Crystal  Case  Theory  Remark  Result
Si_Zn with added H near the a-Al$_{2}$O$_{3}$/a-InGaZn$_{4}$O$_{7}$ interface  2.6 Å into the amorphous InGaZn4O7 from interface 1  HSE06  one site in one model; includes a wider rearrangement of the stack; not checked against measurements  energy gain on capture of a free H atom (positive if bound), Fermi level at the a-InGaZn$_{4}$O$_{7}$ valence band maximum 4.67 eV; H binding energy with E$_{F}$ at midgap of a-InGaZn$_{4}$O$_{7}$ (free-atom reference, positive = bound) 3.44 eV
Ge dangling bond (backed by two Si and one Ge) with added H near the interface of SiO2 on relaxed Si0.5Ge0.5(001)  1.4 Å into the Si0.5Ge0.5 from interface 1  HISS  one site in one model; a lower structure may be missing; the same calculation in HSE06 missed its lab check  binding energy with respect to atomic H (positive = exothermic binding), q = 0 → 0 3.14 eV; hydrogen binding energy referenced to the free atom (Fermi energy at the Si$_{0.5}$Ge$_{0.5}$ valence-band maximum, positive if favourable) 3.01 eV; binding energy relative to an isolated H atom with the Fermi level at midgap of Si$_{0.5}$Ge$_{0.5}$ (positive = bound) 3.14 eV; energy released on binding a free H atom with the Fermi level at the bottom of the Si$_{0.5}$Ge$_{0.5}$ conduction band 2.85 eV
trivalent germanium defect (bonded to two Ge and one O) capped with H near the (001) Ge/SiO$_{2}$ interface  0.6 Å into the Ge from interface 1  HISS  one site in one model; a lower structure may be missing; not checked against measurements  binding energy with respect to atomic H (positive = exothermic binding), q = 0 → 0 3.25 eV; binding energy E$_{b}$ with respect to a free H atom (E$_{F}$ at the Ge VBM, E$_{b}$ > 0 if bound) 2.98 eV; BE relative to gas-phase atomic H (E$_{F}$ = (E$_{C}$ + E$_{V}$)/2 of Ge, positive = favorable binding) 3.09 eV; E$_{b}$ vs. free H atom (E$_{F}$ = E$_{C}$ of Ge, positive if bound) 2.62 eV
V_O + H near the interface of a-HfO$_{2}$ on a-InGa$_{3}$Zn$_{2}$O$_{8}$  2.5 Å into the amorphous InGa3Zn2O8 from interface 1  r2SCAN  one site in one model; includes a wider rearrangement of the stack; a lower structure may be missing; the passivant doesn't stay bonded at the defect; not checked against measurements  energy gain on capture of a free H atom (positive if bound), Fermi level at the a-InGa$_{3}$Zn$_{2}$O$_{8}$ valence band maximum 5.05 eV; H binding energy with E$_{F}$ at midgap of a-InGa$_{3}$Zn$_{2}$O$_{8}$ (free-atom reference, positive = bound) 4.20 eV; H binding energy with E$_{F}$ at the conduction band edge of a-InGa$_{3}$Zn$_{2}$O$_{8}$ (free-atom reference, positive = bound) 3.34 eV